Calculated properties

According to r2SCAN, tetragonal PtRh3 in P4/mmm has a resistivity from phonons at 300 K (in the basal plane) of 6.580 μΩ cm, a resistivity from phonons at 300 K (along c) of 7.747 μΩ cm, an electron-phonon coupling constant λ of 0.396 and an electrons' mean free path at 300 K of 6.787 nm.

According to r2SCAN, WPt in P4/nmm has a resistivity from phonons at 300 K (in the basal plane) of 9.789 μΩ cm, a resistivity from phonons at 300 K (along c) of 34.20 μΩ cm, an electron-phonon coupling constant λ of 0.451 and an electrons' mean free path at 300 K of 9.220 nm.